Computed values

Q: What does r2SCAN meta-GGA give for a quaternary Heusler MnCoNiSn(331) slab?
A: The surface energy per unit area is 1.76 J m-2.

Q: What does r2SCAN+rVV10 give for La<sub>2</sub>IrSi<sub>3</sub> (P6/mmm, No. 191)?
A: The enthalpy of formation is -0.99 eV per atom.

Q: What does r2SCAN meta-GGA give for Mg<sub>6</sub>Zn<sub>11</sub>As<sub>2</sub>Te<sub>14</sub> (Fmm2, No. 42)?
A: The net spin moment is 0.00 μ_B/atom.

Task: estimate the r2SCAN+rVV10 result for Mg(BF<sub>4</sub>)<sub>2</sub> (P-3m1, No. 164).
Answer: mass per unit volume 2.68 g/cc, decomposition energy (negative if stable) -45 meV atom⁻¹ and atomisation energy per atom 5.27 eV per atom

Task: estimate the r2SCAN meta-GGA result for the (10-17) surface of Sc15VRu8OsPt7 (R3m).
Answer: surface energy per unit area 2.05 J m-2

Q: What does r2SCAN meta-GGA give for YTaN2 (P63/mmc)?
A: The enthalpy of formation is -1.63 eV per atom.

Task: estimate the r2SCAN meta-GGA result for C15 SrIr<sub>2</sub>.
Answer: maximum on-site magnetic moment 0.26 Bohr magnetons, saturation magnetization 0.10 T, absolute value of the spin polarization at E<sub>F</sub> 4 % and energy by which FM order is favored over the best competing order 6 meV per magnetic atom

Q: What does r2SCAN meta-GGA give for Zr<sub>2</sub>Ru<sub>5</sub>Ga<sub>2</sub> (Cmcm, No. 63) (remark: the magnetic order is undecided)?
A: The net spin moment is 0.06 μ_B/atom.

Task: estimate the r2SCAN meta-GGA result for LiBrF<sub>4</sub> (I-4, No. 82).
Answer: average volume per atom 15.1 Å3/atom

Q: What does r2SCAN meta-GGA give for Sr<sub>2</sub>Hf<sub>3</sub>N<sub>5</sub> (R-3m, No. 166)?
A: The shear elastic modulus is 133 GPa and the Young modulus is 322 GPa.

Q: What does r2SCAN meta-GGA give for RbSc<sub>3</sub>Hf<sub>2</sub>N<sub>6</sub> (P-3m1, No. 164)?
A: The enthalpy of formation is -1.87 eV per atom.

Q: What does r2SCAN+rVV10 give for the (310) surface of Na2AgSb (Cmcm)?
A: The surface energy per unit area is 0.58 J m-2.